Calculated properties

Within LAK on r²SCAN geometries, an O atom (bonded to 3 In and 1 Ga; 3.56 Å from the defect) at an O vacancy holding two H (charge +2; as one H on metal and a hydroxyl; the missing O was bonded to 3 In and 1 Ga; nearest metals In at 2.1 Å, In at 2.2 Å, Ga at 2.4 Å, In at 2.4 Å and Ga at 3.7 Å) in amorphous indium gallium zinc oxide with an atomic ratio of In:Ga:Zn = 3:2:1 (remark: such values missed their lab check; a learned potential made the glass) is found to have a ¹⁷O quadrupole coupling constant (C_Q) of 4.53 MHz. Within DFT (r2SCAN), an O atom (bonded to 3 Ga; 2.68 Å from the defect) at interstitial H (charge -1; as a hydroxyl; nearest metals Ga at 2.4 Å, Ga at 2.5 Å, Ga at 2.5 Å, Ga at 2.7 Å and Ga at 2.8 Å) in amorphous In-Ga oxide (In:Ga = 1:5) (remark: such values missed their lab check; a learned potential made the glass; metals trap two of the electrons, and in HSE06 such forms are almost never as stable as charge +1) is found to have a ¹⁷O quadrupole coupling constant (C_Q) of 6.51 MHz and an electric field gradient asymmetry parameter of 0.44. An O atom (bonded to 4 In; 3.45 Å from the defect) at an O vacancy holding one H (charge +1; as H on metal; the missing O was bonded to 3 In; nearest metals In at 1.9 Å, In at 2.0 Å, In at 2.1 Å, Zn at 3.5 Å and In at 3.5 Å) in amorphous In-Zn oxide (In:Zn = 5:1) was studied in HSE06 on r²SCAN geometries (remark: such values missed their lab check; a learned potential made the glass), where its ¹⁷O quadrupole coupling constant (C_Q) equals 3.37 MHz. Within LAK on r²SCAN geometries, an O atom (bonded to 3 Ga; 2.90 Å from the defect) at an O vacancy holding one H (charge -1; as H on metal; the missing O was bonded to 3 Ga; nearest metals Ga at 1.8 Å, Ga at 1.8 Å, Ga at 1.9 Å, Zn at 3.6 Å and Ga at 3.6 Å) in gallium zinc oxide (amorphous, 5 Ga per 1 Zn) (remark: such values missed their lab check; a learned potential made the glass; metals trap two of the electrons) is found to have a ¹⁷O quadrupole coupling constant (C_Q) of 5.85 MHz. Within DFT (r2SCAN), an O atom (bonded to 2 Ga and 1 Zn; 3.38 Å from the defect) at an O vacancy (charge +2; the missing O was bonded to 1 Ga and 2 Zn; nearest metals Zn at 2.5 Å, Zn at 2.5 Å, Ga at 2.8 Å, Ga at 3.1 Å and Ga at 3.4 Å) in gallium zinc oxide (amorphous, 1 Ga per 1 Zn) (remark: such values missed their lab check; a learned potential made the glass; includes a lasting rearrangement of the glass) is found to have a ¹⁷O quadrupole coupling constant (C_Q) of 4.60 MHz and an electric field gradient asymmetry parameter of 0.32. An O atom (bonded to 2 In and 2 Zn; 3.97 Å from the defect) at an O vacancy with one H 4.2 Å away (charge +1; as H on metal; the missing O was bonded to 3 In and 1 Zn; the metals nearest to the vacant site are In at 2.0 Å, In at 2.3 Å, In at 2.5 Å, Zn at 2.6 Å and Zn at 2.6 Å) in indium zinc oxide (amorphous, 1 In per 1 Zn) was studied in LAK on r²SCAN geometries (remark: such values missed their lab check; a learned potential made the glass), where its ¹⁷O quadrupole coupling constant (C_Q) equals 2.58 MHz. An O atom (bonded to 3 Ga; 2.92 Å from the defect) at an O vacancy holding two H (charge 0; as two H on metals; the missing O was bonded to 1 In, 1 Ga and 1 Zn; nearest metals Ga at 1.7 Å, Zn at 2.1 Å, In at 2.3 Å, Ga at 3.3 Å and Ga at 3.7 Å) in amorphous indium gallium zinc oxide with an atomic ratio of In:Ga:Zn = 1:4:1 was studied in DFT (r2SCAN) (remark: such values missed their lab check; a learned potential made the glass), where its ¹⁷O quadrupole coupling constant (C_Q) equals 5.77 MHz and its electric field gradient asymmetry parameter equals 0.09. An O atom (bonded to 3 In and 1 Zn at 1.94 to 2.55 Å) in indium zinc oxide (amorphous, 1 In per 5 Zn) (pristine structure from quench run 3) was studied in DFT (r2SCAN) (remark: such values missed their lab check; a learned potential made the glass), where its ¹⁷O quadrupole coupling constant (C_Q) equals 3.18 MHz and its electric field gradient asymmetry parameter equals 0.34. Within LAK on r²SCAN geometries, an O atom (bonded to 1 In and 3 Zn; 2.57 Å from the defect) at interstitial H (charge -1; as H on metal; nearest metals Zn at 1.7 Å, Ga at 1.8 Å, In at 2.6 Å, Ga at 3.0 Å and Zn at 3.0 Å) in amorphous indium gallium zinc oxide with an atomic ratio of In:Ga:Zn = 2:1:3 (remark: such values missed their lab check; a learned potential made the glass; usually not the lowest form at this charge) is found to have a ¹⁷O quadrupole coupling constant (C_Q) of 3.02 MHz. Within DFT (r2SCAN), an O atom (bonded to 3 In and 1 Ga; 2.75 Å from the defect) at an O vacancy (charge 0; the missing O was bonded to 1 In and 2 Ga; nearest metals In at 1.8 Å, Ga at 1.8 Å, Ga at 2.7 Å, Ga at 3.0 Å and In at 3.6 Å) in indium gallium oxide (amorphous, 2 In per 1 Ga) (remark: such values missed their lab check; a learned potential made the glass; the structure isn't a minimum in HSE06; it may ionize in a larger cell) is found to have a ¹⁷O quadrupole coupling constant (C_Q) of -2.44 MHz and an electric field gradient asymmetry parameter of 0.89. Within LAK on r²SCAN geometries, an O atom (bonded to 4 In; 3.27 Å from the defect) at interstitial H (charge -1; as H on metal; nearest metals In at 1.8 Å, In at 2.1 Å, Zn at 3.0 Å, In at 3.1 Å and In at 3.4 Å) in amorphous indium gallium zinc oxide with an atomic ratio of In:Ga:Zn = 4:1:1 (remark: such values missed their lab check; a learned potential made the glass; usually not the lowest form at this charge) is found to have a ¹⁷O quadrupole coupling constant (C_Q) of 2.29 MHz. Within DFT (r2SCAN), an O atom (bonded to 3 Ga; to 1 In and 3 Ga without the defect; 3.71 Å from the defect) at an O vacancy with one H 4.3 Å away (charge +1; as H on metal; the missing O was bonded to 3 Ga and 1 Zn; the metals nearest to the vacant site are Ga at 2.1 Å, Zn at 2.2 Å, Ga at 2.4 Å, Ga at 2.5 Å and Ga at 3.1 Å) in low-density amorphous InGaZnO4 (5.53 g/cm³) (remark: such values missed their lab check; a learned potential made the glass; the structure isn't a minimum in HSE06) is found to have a ¹⁷O quadrupole coupling constant (C_Q) of 4.69 MHz and an electric field gradient asymmetry parameter of 0.87. Within HSE06 on r²SCAN geometries, an O atom (bonded to 3 Ga; 3.63 Å from the defect) at interstitial H (charge -1; as a hydroxyl; nearest metals Ga at 2.4 Å, Zn at 2.5 Å, In at 2.6 Å, Zn at 2.8 Å and Zn at 2.8 Å) in amorphous indium gallium zinc oxide with an atomic ratio of In:Ga:Zn = 1:3:2 (remark: such values missed their lab check; a learned potential made the glass; metals trap two of the electrons, and in HSE06 such forms are almost never as stable as charge +1) is found to have a ¹⁷O quadrupole coupling constant (C_Q) of 4.75 MHz. An O atom (bonded to 2 In and 1 Ga; 3.05 Å from the defect) at interstitial H (charge -1; as H on metal; nearest metals In at 1.8 Å, In at 2.1 Å, Ga at 2.7 Å, Ga at 2.8 Å and In at 3.2 Å) in amorphous indium gallium zinc oxide with an atomic ratio of In:Ga:Zn = 2:3:1 was studied in HSE06 on r²SCAN geometries (remark: such values missed their lab check; a learned potential made the glass; the structure isn't a minimum in HSE06; usually not the lowest form at this charge; includes a lasting rearrangement of the glass; the sign means little, as η is near 1), where its ¹⁷O quadrupole coupling constant (C_Q) equals 3.71 MHz. An O atom (bonded to 1 In and 2 Ga; to 2 In and 2 Ga without the defect; 2.67 Å from the defect) at an O vacancy (charge 0; the missing O was bonded to 3 In and 1 Ga; nearest metals In at 1.7 Å, Ga at 1.8 Å, In at 2.2 Å, In at 2.6 Å and Ga at 3.0 Å) in amorphous In-Ga oxide (In:Ga = 1:1) was studied in LAK on r²SCAN geometries (remark: such values missed their lab check; a learned potential made the glass; the sign means little, as η is near 1), where its ¹⁷O quadrupole coupling constant (C_Q) equals 3.71 MHz. An O atom (bonded to 1 Ga and 3 Zn at 1.88 to 2.04 Å) in amorphous indium gallium zinc oxide with an atomic ratio of In:Ga:Zn = 1:3:6 (pristine structure from quench run 7) was studied in HSE06 on r²SCAN geometries (remark: such values missed their lab check; a learned potential made the glass), where its ¹⁷O quadrupole coupling constant (C_Q) equals 2.57 MHz. An O atom (bonded to 4 In; 3.96 Å from the defect) at interstitial H (charge -1; as H on metal; nearest metals Zn at 1.7 Å, In at 2.1 Å, In at 3.0 Å, Zn at 3.3 Å and In at 3.9 Å) in indium zinc oxide (amorphous, 2 In per 1 Zn) was studied in DFT (r2SCAN) (remark: such values missed their lab check; a learned potential made the glass; usually not the lowest form at this charge), where its ¹⁷O quadrupole coupling constant (C_Q) equals 2.30 MHz and its electric field gradient asymmetry parameter equals 0.74. An O atom (bonded to 2 Ga and 1 Zn; 3.05 Å from the defect) at an O vacancy (charge +2; the missing O was bonded to 2 Ga and 1 Zn; nearest metals Zn at 2.6 Å, Zn at 3.0 Å, Ga at 3.1 Å, Ga at 3.2 Å and Ga at 3.6 Å) in gallium zinc oxide (amorphous, 2 Ga per 1 Zn) was studied in HSE06 on r²SCAN geometries (remark: such values missed their lab check; a learned potential made the glass), where its ¹⁷O quadrupole coupling constant (C_Q) equals 4.95 MHz. An O atom (bonded to 2 In and 1 Ga; 2.83 Å from the defect) at an O vacancy holding one H (charge +1; as H on metal; the missing O was bonded to 1 In and 2 Ga; nearest metals Ga at 1.8 Å, Ga at 2.2 Å, In at 3.3 Å, In at 3.4 Å and Ga at 3.5 Å) in amorphous indium gallium zinc oxide with an atomic ratio of In:Ga:Zn = 1:2:1 was studied in DFT (r2SCAN) (remark: such values missed their lab check; a learned potential made the glass), where its ¹⁷O quadrupole coupling constant (C_Q) equals 5.91 MHz and its electric field gradient asymmetry parameter equals 0.81. An O atom (neighbours In at 2.12 Å (which has 5 O), In at 2.16 Å (5 O), In at 2.20 Å (6 O), In at 2.24 Å (5 O); 2.73 Å from the defect) at an O vacancy holding one H (charge -1; as H on metal; the missing O was bonded to 4 In; nearest metals In at 2.1 Å, In at 2.1 Å, In at 2.5 Å, In at 2.6 Å and In at 2.8 Å) in amorphous indium gallium zinc oxide with an atomic ratio of In:Ga:Zn = 3:1:1 was studied in LAK on r²SCAN geometries (remark: such values missed their lab check; a learned potential made the glass; it may ionize in a larger cell; metals trap two of the electrons, and in HSE06 such forms are almost never as stable as charge +1), where its ¹⁷O quadrupole coupling constant (C_Q) equals -2.72 MHz and its electric field gradient asymmetry parameter equals 0.48.